First-principles data

Formula & Space group & Case & Method & Remark & Work function [eV] & experiment \\
\hline
cubic ScAgZn$_{2}$ (110) surface & F$\bar{4}$3m & 4.5 Å film & HSE03 & - & 3.98 & - \\
Ag$_{2}$TcBr$_{6}$ & - & Mg$_\text{Ag}$ in a sheet, 1 in 8 & HSE06 & doubtful: the cells may differ in a second way, such as a distortion that only some of them made, so their differences needn't come from the stated change & 6.41 & - \\
tetragonal cadmium sulfide (CdS) & P4$_{2}$/mnm & (110)-oriented surface, 12.5 Å film & LDA & - & 5.09 & CdS (P63mc): work function 5.01 eV \\
orthorhombic Pt$_{4}$Sn (001) surface & Imma & 22.0 Å film & r²SCAN & - & 5.04 & - \\
hexagonal MgIrGe (10$\bar{1}$0) surface & P$\bar{6}$2m & 17.1 Å film & PBEsol & - & 4.16 & - \\
tetragonal Sc$_{4}$TiAs$_{5}$ (110) surface & I4/m & 11.9 Å film & SCAN+rVV10 & - & 3.83 & - \\
tetragonal AuIn$_{8}$ (101) surface & I4/mmm & 8.2 Å film & r²SCAN & doubtful: this method may have relaxed the cell to another structure than the given one & 3.88 & - \\
YInSe3 & P3m1 & sheet, 2 layers & rVV10 & doubtful & 6.81 & - \\
tetragonal YB$_{2}$C$_{2}$ (101) surface & I4/mcm & 6.4 Å film & PBEsol & - & 3.28 & - \\
TaPd6Cu5 & - & (010) film, about 12 Å thick ({110} on the underlying tetragonal axes) & OFR2 & - & 4.57 & - \\
rhombohedral CoNiCu$_{2}$ (11$\bar{2}$0) surface & R$\bar{3}$m & 4.9 Å film & HISS & doubtful: the cells may be in different spin or electronic states, so their differences needn't come from the stated change & 4.34 & - \\
Sc2Zr3C4 & C2/m & (110) surface, 12.5 Å film & r²SCAN+SOC & - & 3.42 & - \\
CoPt4Ni & P4/mmm & (110) surface, 5.7 Å film & AM05 & - & 5.25 & - \\
ZrTiCu & I4mm & (100) surface, 9.2 Å film & r²SCAN-L & - & 3.56 & - \\
Y2ZnSn & P21/m & (010) surface, 4.2 Å film & PBEsol & - & 3.25 & - \\
Li2BaMg2Si2 & R-3m & (10-10) surface, 6.5 Å film & BLYP & - & 2.21 & - \\
rhombohedral AgAl$_{6}$ (11$\bar{2}$0) surface & R$\bar{3}$m & 7.2 Å film & r²SCAN+D3(BJ)-ATM & - & 4.09 & - \\
trigonal UCu$_{2}$As$_{2}$ (11$\bar{2}$0) surface & P$\bar{3}$m1 & 4.0 Å film & rVV10 & - & 4.22 & - \\
tetragonal NaFeP (100) surface & P4/nmm & 11.3 Å film & HSE06 & doubtful & 3.59 & - \\
rhombohedral LaYO$_{2}$ (10$\bar{1}$0) surface & R$\bar{3}$m & 11.0 Å film & PBEsol & - & 2.66 & - \\
rhombohedral ScCrAs$_{2}$ (11$\bar{2}$0) surface & R$\bar{3}$m & 7.5 Å film & HSE06 & - & 4.62 & - \\
rhombohedral Ti$_{2}$AlC (11$\bar{2}$0) surface & R3m & 9.1 Å film & PBEsol & - & 3.11 & - \\
orthorhombic TiMnSb (010) surface & Pnma & 7.6 Å film & r²SCAN & doubtful & 4.07 & - \\
trigonal TaMo$_{5}$ (10$\bar{1}$0) surface & P$\bar{3}$m1 & 3.9 Å film & r²SCAN+D3(BJ)-ATM+SOC & - & 4.13 & - \\
BaZn2AsSb & P4/nmm & (100) surface, 9.7 Å film & optB88-vdW & - & 3.63 & - \\
tetragonal HfAg$_{3}$ (100) surface & P4/nmm & 6.4 Å film & HSE06 & - & 3.60 & - \\
Sc2Ir3Ga & P-3m1 & (10-10) surface, 11.5 Å film & r²SCAN & - & 3.97 & - \\
monoclinic ordered Hf$_{0.5}$Ti$_{0.5}$Ni (100) surface & P2$_{1}$/m & 9.5 Å film & PBEsol & - & 3.97 & - \\
tetragonal LaNiCuAl$_{2}$ (100) surface & P4/nmm & 10.6 Å film & PBEsol & - & 3.79 & - \\
Mg2Si & P-62m & (10-10) surface, 18.2 Å film & r²SCAN & - & 3.67 & - \\
monoclinic Pd$_{4}$AgO$_{8}$ (110) surface & C2/m & 15.6 Å film & AM05 & - & 6.34 & - \\
hexagonal titanium digermanide (TiGe$_{2}$) & P6$_{2}$22 & (11$\bar{2}$0)-oriented surface, 10.6 Å film & GAM & - & 3.81 & - \\